DFT results

At the optB88-vdW level, monoclinic S1 Se1 Te2 W2 [Cm] shows an energy of mixing from W2STe3 and W2SSe3 in the P3m1 structure of 7.222 meV/atom.